When Mg2SiO4 in P-3m1 (-2.25% uniaxial strain along [1-100]) is calculated with r2SCAN, the strong-absorption onset (α = 10 μm⁻¹) is 6.928 eV, the reflectance at 589 nm is 5.976 %, the refractive index at a wavelength of 589 nm is 1.647, the imaginary refractive index (589 nm) is 0.000, the refractive index at a wavelength of 193 nm is 1.886 and the imaginary refractive index (193 nm) is 0.075. As measured, unstrained Mg2SiO4 (forsterite) has a refractive index of 1.67 (at 589 nm, single value for birefringent crystal).